DFT results

compound & functional & remark & Cu interstitial(cy) migration barrier along [11-3] [eV] \\
\hline
Cu diffusion along the Σ11 (332)[1-10] symmetric tilt grain boundary in fcc Al & RPBE & the same calculation in r2SCAN missed its lab check; may depend on the cell's width & 1.21 \\